First-principles data

Q: What does PBEsol give for SnSi5N8 (Pm) (+6.75% shear strain between [010] and [001])?
A: The hole mass (harmonic mean over directions) is 1.246 m_e, the median energy of the optical transitions is 8.767 eV, the energy relative to the unstrained cell is 13.07 meV/atom and the shear stress is 5.459 GPa.

Task: estimate the HSE06+D3(BJ) result for trigonal magnesium manganese oxide MgMn2O8 (P-3m1) (remark: doubtful).
Answer: hole mass (harmonic mean over directions) 2.912 m_e

Task: estimate the LDA result for rhombohedral La2MgSe6Si (R-3).
Answer: hole mass (harmonic mean over directions) 0.444 m_e

Task: estimate the r2SCAN-L result for monoclinic lead tin oxide Pb2Sn3O8 (C2/m) (remark: doubtful).
Answer: hole mass (harmonic mean over directions) 1.202 m_e

Q: What does optB86b-vdW give for CdGeO3 (R-3c)?
A: The hole mass (harmonic mean over directions) is 1.934 m_e.

Task: estimate the GFN1-xTB (tight binding) result for hexagonal diamond Si (P63/mmc) (+0.75% shear strain between [0001] and [1-100]).
Answer: hole mass (harmonic mean over directions) 0.379 m_e, energy relative to the unstrained cell 0.134 meV/atom and shear stress 0.260 GPa
When unstrained Si (phase not stated) is measured, the hole mass is 0.16 m_e (smallest effective mass).

Q: What does TASK give for Al6Se5S (P3m1)?
A: The hole mass (harmonic mean over directions) is 0.763 m_e.

Task: estimate the HSE06 result for rhombohedral lanthanum chromium hydride LaCrH6 (R-3m) (remark: not the ground state).
Answer: hole mass (harmonic mean over directions) 0.356 m_e, shear modulus (Hill average) 37.18 GPa, Young's modulus (Hill average) 92.34 GPa, elastic constant C11 140.5 GPa, elastic constant C12 32.65 GPa and elastic constant C13 35.71 GPa